Computed values

Within r2SCAN+SOC, the (1 0 0) alpha-WB surface (I4_1/amd) (4.7-Å-thick slab) is found to have a work function φ of 4.6 eV.
Within DFT (r2SCAN), a neutral missing niobium atom (14-fold site) in Nb4Ru5Zn (P4/mmm) (40 atoms per supercell, pure elements as reference) (remark: doubtful) is found to have an energy of formation of 2.2 eV.
Within hybrid DFT (HSE06), Mg2HfO4 (C2/m) is found to have a volume of 13 Å³ per atom.
A neutral missing aluminum atom (site 1 of 3) in Ti4AgAl5 (P4/mmm) (40-atom supercell) was studied in DFT (PBEsol), where its DOS within ~0.4 eV of E_F equals 0.739 states/eV per atom.
The (110) surface of NbPdGa (I4mm) (6.1 Å film) was studied in hybrid DFT (HSE06), where its DOS within ~0.2 eV of E_F equals 0.341 states/eV per atom.
Ti2TaFe (P4/mmm) was studied in r2SCAN+rVV10, where its calculated E_gap equals 0.0 eV.
Within WC, a (010) film of TaRu (about 10 Å thick) is found to have a DOS within ~0.2 eV of E_F of 0.885 states/eV per atom.
Neutral antisite aluminum on the yttrium sublattice in B2 YAl (32-atom supercell) was studied in DFT (r2SCAN), where its DOS within ~0.4 eV of E_F equals 0.411 states/eV per atom.
the (1 1 0) Ti3NbRu4 surface (P4/mmm) (6.5-Å-thick slab) was studied in DFT (r2SCAN), where its work function φ equals 4.6 eV.
Within DFT (r2SCAN), a neutral V vacancy (site 1 of 3) in HfTa2V3C6 (P4mm) (48-atom cell) is found to have a mean outward relaxation of the nearest neighbours around the defect of 0.057 angstrom and a largest displacement of a host atom of 0.182 angstrom.
Within HSE06+D3(BJ), ordered HfS1.2Te0.8 (P3m1) (remark: doubtful: the average over energy may be far from the value at the Fermi level itself, and can even change the other way) is found to have a DOS within ~0.4 eV of E_F of 0.139 states/eV per atom.
Within hybrid DFT (HSE06), a gallium substitutional on aluminum (4-fold site) in La2Pd4ZnAl3 (C222) (substitution level 1/9) (remark: doubtful: it relaxed to a cell whose proportions differ from the given one's by over 8%) is found to have a DOS within ~0.4 eV of E_F of 0.454 states/eV per atom.
Within DFT (PBEsol), the (110) surface of Ti3Fe2Pd (P4/mmm) (6.1 Å film) is found to have a surface energy per unit area of 2.4 J/m^2.
The (010) surface of Sc3BiS6 (P21/m) (3.8 Å film) was studied in DFT (r2SCAN), where its E_vac − E_CBM equals 4.0 eV.
Co substituting for Pt (site 1 of 2) in Ti6Pt7Al16 (Fm-3m) (1 in 7) was studied in PET-OMat-S (machine-learned potential), where its ΔE_sub equals 1.1 eV.
Within DFT (r2SCAN), BaPtMnGa (Cm) is found to have a DOS within ~0.4 eV of E_F of 0.458 states/eV per atom, a spin polarisation of the electronic states near the Fermi level of 12.61 % and a maximum site-projected spin moment of 4.038 μB.